Calculated properties

crystal & space group & case & method & remark & result & experiment \\
\hline
Rb2WClBr5 & I4mm & neutral W vacancy, 36-atom cell, from the pure elements & WC & doubtful: it includes the strain energy of another functional's geometry & formation energy 1.9 eV & - \\
Si$_{2}$GeSn & P1, No. 1 & neutral Ge$_{Si}$ defect (next to 3 Ge and 1 Sn), supercell size: 32 atoms, reference: pure elements & BEEF-vdW & doubtful: it includes the strain energy of another functional's geometry & formation energy -0.1 eV & - \\
Lu$_{4}$NiGa$_{12}$ & Im-3m, No. 229 & Hf$_{Lu}$ defect, 1/8 substitution & BLYP & - & mean density of states in a window of roughly ±0.4 eV centred on E$_{F}$ 0.289 states/eV per atom & - \\
GdVO$_{4}$(001) surface & I4$_{1}$/a, No. 88 & 8.5 Å thin film & HSE12s & - & calculated E$_{gap}$ 4.6 eV & - \\
NaO2Br & P21/c & neutral O vacancy (4-fold site), 32-atom cell & DFT-r2SCAN & - & mean outward displacement of first-shell atoms from the defect site -0.251 Å; greatest distance moved by any host atom 0.423 Å & - \\
WB$_{4}$ & P6$_{3}$/mmc, No. 194 & neutral H$_{i}$ defect, 40-atom host supercell & DFT-r2SCAN & - & mean density of states in a window of roughly ±0.4 eV centred on E$_{F}$ 0.089 states/eV per atom & - \\
NaNiO2 & Pmmn & (100) surface, 8.4 Å film & r2SCAN+rVV10 & - & electron work function 4.2 eV & - \\
MgTiO$_{3}$ & P-1, No. 2 & neutral V$_{O}$ defect (next to 2 Mg and 2 Ti), supercell size: 30 atoms, reference: pure elements & DFT-r2SCAN & - & formation energy 6.4 eV & - \\
Cs$_{4}$RbCuSb$_{2}$ & R-3m, No. 166 & - & r2SCAN+SOC & doubtful: it includes the strain energy of another functional's geometry & formation energy from the elements -0.5 eV atom⁻¹ & - \\
zinc-blende ZnSe & F-43m & - & N12-SX & - & calculated width of the largest electronic gap close to E$_{F}$ 2.492 eV; calculated HOMO-LUMO energy gap ΔE$_{HL}$ 2.492 eV & band gap = 2.8 eV (cubic) \\
W3Se4STe & Cm & - & r2SCAN+D3(BJ) & - & m$_{h}$* (harmonic average over directions) 0.864 m0; alloy formation enthalpy from the Cm parent compounds W$_{3}$Se$_{5}$Te and W$_{3}$S$_{5}$Te 0.535 meV/atom & - \\
TaNb2 & I4/mmm & (001) surface, 4.9 Å film & PBEsol+DMFT & - & highest long-lived on-site d-electron moment in the paramagnetic (PM) phase 0.117 μB; instantaneous d-shell moment (maximum over sites) 1.784 μB; quasi-particle mass in units of the bare band mass 1.123 & - \\
HfTaC$_{2}$(100) surface & P4/nmm, No. 129 & 9.6 Å thin film & DFT-PBEsol & - & mean NN distance 2.175 Å; slab thickness between the outermost nuclei 8.032 Å; shortest interatomic distance 2.112 Å & - \\
Mn2HfZr2S8 & C2/m & - & PBEsol+DMFT & - & calculated E$_{gap}$ 1.0 eV & - \\
LaSi & - & slab cut parallel to the (001) plane, thickness ~12 Å, Y replacing the outermost La atoms & DFT-r2SCAN & - & electron work function 3.7 eV & - \\
ZrTaRu & I4mm & (100) surface, 11.1 Å film & DFT-r2SCAN & - & mean density of states in a window of roughly ±0.2 eV centred on E$_{F}$ 0.665 states/eV per atom & - \\
Hf2Pd9Sn & P4/mmm & neutral Hf-on-Pd antisite (site 4 of 4), 24-atom cell, from the pure elements & DFT-HSE06 & doubtful: it includes the strain energy of another functional's geometry & formation energy 1.4 eV & - \\
Pd$_{5}$Au$_{4}$Ag$_{2}$ & P-1, No. 2 & Li$_{Ag}$ defect, 1/6 substitution & DFT-HSE06 & - & mean density of states in a window of roughly ±0.4 eV centred on E$_{F}$ 0.297 states/eV per atom & - \\
In2PbBr6 & R3 & Hg substituting for In (site 1 of 2), 1 in 8 & AM05 & doubtful: it includes the strain energy of another functional's geometry & substitution energy E$_{sub}$ 2.1 eV & - \\
Sc$_{2}$FePt & Fm-3m, No. 225 & neutral V$_{Sc}$ defect, 32-atom host supercell & DFT-PBEsol & - & mean density of states in a window of roughly ±0.4 eV centred on E$_{F}$ 0.784 states/eV per atom & - \\
Ca2MnSnSe4 & P2/m & - & DFT-PBEsol & - & maximum local spin moment 4.459 μB & - \\
paraelectric SnPS$_{3}$ & - & - & DFT-r2SCAN & - & a 6.572 Å; lattice parameter b 7.651 Å; lattice parameter c 11.51 Å & - \\
MgMnSn & P4/nmm & In substituting for Sn, 1 in 8 & PBEsol+DMFT & - & highest long-lived on-site d-electron moment in the paramagnetic (PM) phase 3.474 μB; instantaneous d-shell moment (maximum over sites) 3.621 μB & - \\
MgPtAgGa(110) surface & F-43m, No. 216 & 11.1 Å thin film & BLYP & doubtful: it includes the strain energy of another functional's geometry & surface energy 0.2 J/m2 & - \\
RaBr$_{4}$ & P-1, No. 2 & - & DFT-HSE06 & - & calculated E$_{gap}$ 3.0 eV & - \\
Ti2Al5 & P-1 & neutral N interstitial, 28-atom cell & DFT-r2SCAN & - & mean density of states in a window of roughly ±0.4 eV centred on E$_{F}$ 0.531 states/eV per atom & - \\
Fe$_{3}$C & R-3c, No. 167 & - & DFT-PBEsol & - & a 4.559 Å; lattice parameter c 12.81 Å & - \\
MgO2 & Pa-3 & Ge substituting for Mg, 1 in 16 & DFT-r2SCAN & - & substitution energy E$_{sub}$ 5.6 eV & - \\
fcc Zr(110) surface & - & 4.7 Å thin film & DFT-r2SCAN & - & mean NN distance 3.035 Å; slab thickness between the outermost nuclei 2.977 Å; shortest interatomic distance 2.977 Å & - \\
L12 AgCu$_{3}$ & - & - & r2SCAN+rVV10 & doubtful & mean Fermi speed 8.985 10⁵ m/s & - \\
Ag$_{4}$CdGe$_{2}$S$_{7}$ & Cc, No. 9 & Cl$_{S}$ defect (site 6 of 7), 1/14 substitution & DFT-HSE06 & - & calculated width of the largest electronic gap close to E$_{F}$ 0.898 eV; calculated HOMO-LUMO energy gap ΔE$_{HL}$ 0.898 eV; total spin magnetic moment of the cell 1 μB; maximum local spin moment 0.225 μB & - \\
InAlBP$_{3}$(100) surface & Pmn2$_{1}$, No. 31 & 11.1 Å thin film & DFT-HSE06 & - & calculated E$_{gap}$ 1.7 eV & - \\